Computed values

## reaction step from Al(CH₃)₃F* and PtF₅* to Al(CH₃)₂F* and Pt(CH₃)F₅* on the Pt(111) facet
RPBE//rev-vdW-DF2 results
remark: a bond is so stretched that an adsorbate may be little more than its pieces; a lower minimum lies just before the saddle; only an estimate, as no saddle converged
activation energy E_a (reference: reactants adsorbed separately): 0.92 eV

## the reaction MoOF4* + Zn* → MoOF3* + ZnF* on Mo(110) precovered with 14.3 Zn per nm², 1.12 nm² cell
optB88-vdW//rev-vdW-DF2 results
remark: the same calculation in rev-vdW-DF2 missed its lab check on clean surfaces' barriers; the barrier may be too low, as DFT didn't follow the whole path; DFT didn't follow the whole path
activation energy E_a (reference: reactants adsorbed separately): 0.06 eV

## reaction Ti(N(CH3)2)2Cl2* + H* → Ti(N(CH3)2)2Cl* + HCl* on Si/Ti-terminated Ti5Si3(0001)
rev-vdW-DF2 results
remark: this method missed its lab check; the program warned about an electronic state; the path's real top is probably higher; probably too high; only an estimate, as no saddle converged
activation energy E_a (reference: reactants adsorbed separately): 2.85 eV

## reaction Rh(MeCp)(chd)* + H* → Rh(chd)* + MeCpH* on Rh(100), MeCpH: 1-methylcyclopentadiene, chd: 1,3-cyclohexadiene
optB88-vdW//rev-vdW-DF2 results
remark: the same calculation in rev-vdW-DF2 missed its lab check; an adsorbed state has a lower form, perhaps behind a barrier; the path may rise further; only an estimate, as no saddle converged
activation energy E_a (reference: reactants adsorbed separately): 0.23 eV